Simulation summary

Calculations on a neutral Si vacancy defect (Vac_Si) (site 3 of 7) in Sn8Si7C in P1 (32-atom cell, from the pure elements) with vdW-DF3-opt1 (remark: doubtful: it includes the strain energy of another functional's geometry) yield a formation energy E_f of -0.12 eV. With DFT (r2SCAN), we obtain for TaMo3Se7Cl in Cm (far pair) (remark: doubtful: it includes the strain energy of another functional's geometry) a pair interaction energy E_int (negative values indicate attraction) of -1.135 eV. With r2SCAN+D3(BJ)-ATM, we obtain for a neutral Ti vacancy defect (Vac_Ti) (14-fold site) in Ti5GaSi2 in I4/mcm (32-atom cell) a near-Fermi-level density of states (DOS, window half-width ≈ 0.4 eV) of 0.972 states/eV per atom. With vdW-DF-cx, we obtain for a neutral H interstitial (H_i) in TiV2Cr in P4/mmm (32-atom cell) a near-Fermi-level density of states (DOS, window half-width ≈ 0.4 eV) of 1.375 states/eV per atom. Calculations on a Nb substitutional on Cu (Nb_Cu) in θ-Al2Cu in I4/mcm (25% Nb) with hybrid DFT (HSE06) yield a near-Fermi-level density of states (DOS, window half-width ≈ 0.4 eV) of 0.328 states/eV per atom. With HSE06+D3(BJ), we obtain for Hf3TaS2Se6 in P2/m a near-Fermi-level density of states (DOS, window half-width ≈ 0.4 eV) of 0.219 states/eV per atom. Calculations on Rh substituting for Au in Au in Fm-3m (1 in 27) with DFT (r2SCAN) yield a length of lattice vector a of 4.113 Å, a mean dopant–neighbour distance over the 12 closest atoms of 2.881 Å and a relative change in mean atomic volume of -0.752 %. Calculations on Fe2Co3Ni3B4 in Amm2 with DFT (r2SCAN) yield a net magnetic moment μ of 0.79 μB/atom. With DFT (PBEsol), we obtain for VCo8 in I4/mmm (remark: doubtful; without LO-TO splitting) a top zone-centre optical mode of 275 cm-1. With vdW-DF-cx, we obtain for SrCaMg4O6 in C2 (remark: doubtful: it includes the strain energy of another functional's geometry) a formation enthalpy of -2.89 eV per atom. With DFT (PBEsol), we obtain for a Cl substitutional on Se (Cl_Se) (site 2 of 2) in Sn6Sb2TeSe3 in P-1 (1 in 9) a near-Fermi-level density of states (DOS, window half-width ≈ 0.4 eV) of 0.448 states/eV per atom. Calculations on a neutral Pd antisite on the Cu site (Pd_Cu) (site 3 of 3) in PdCu6 in R-3m (28-atom cell) with DFT (r2SCAN) yield a max. displacement of host atoms of 0.139 Å. With PET-MAD-S 1.6 (machine-learned potential), we obtain for a neutral Cu interstitial in CuF3 in Im-3 (32-atom cell, F-rich) a formation energy E_f of 3.23 eV. Calculations on the (0 1 0) facet of W4Mo4Cr in Fmmm (14.0 Å film) with DFT (PBEsol) yield an E_vac − EF of 4.38 eV. Calculations on a (110) film of Ir4Rh4Ni (about 11 Å thick (on the ordered crystal's own axes)) with HISS yield a theoretical band gap of 0.00 eV. With DFT (r2SCAN), we obtain for Fe4RhNi3 in Pmma a near-Fermi-level density of states (DOS, window half-width ≈ 0.4 eV) of 0.758 states/eV per atom, a spin polarization ratio near the Fermi energy of -55.84 % and a maximum local spin moment of 2.939 μ_B. With DFT (r2SCAN), we obtain for scandium antimonide in P6_3/mmc a length of lattice vector a of 4.160 Å and a cell parameter along the c axis of 13.73 Å. With hybrid DFT (HSE06), we obtain for a Co substitutional on Ni (Co_Ni) (15-fold site) in Ni5B3 in Fmmm (1 in 20) a near-Fermi-level density of states (DOS, window half-width ≈ 0.4 eV) of 0.316 states/eV per atom. Calculations on Pb substituting for Al (site 1 of 2) in CaAl2O4 in P21/m (1 in 8) with CAM-B3LYP (remark: doubtful) yield a theoretical width of the largest electronic gap close to EF of 4.025 eV. Calculations on SrCa5Ga4P8 in C2 with DFT (LDA) yield a harmonic average of the effective mass of holes over crystal directions of 0.283 m0. Calculations on the (0 0 1) facet of BaSiTe3 in P-1 (7.9 Å film) with PBEsol+D3(BJ) yield an E_vac − E_VBM of 4.98 eV. Calculations on a Hg substitutional on Cd (Hg_Cd) in ordered Cd0.4Zn0.6O in R-3m (1 in 8) with DFT (PBEsol) yield a near-Fermi-level density of states (DOS, window half-width ≈ 0.4 eV) of 0.180 states/eV per atom. Calculations on a slab cut parallel to the (010) plane of manganese tetraboride (about 11 Å thick, with Al for the outermost B) with DFT (PBEsol) yield a mean distance to the closest neighbouring atom of 1.809 Å, a thickness t measured between outermost atomic centres of 11.17 Å and a substituent–host nearest-neighbor distance in the film of 2.102 Å. With vdW-DF-cx, we obtain for the (110) surface of HfIrCoAl in F-43m (8.7 Å film) a theoretical band gap of 0.00 eV.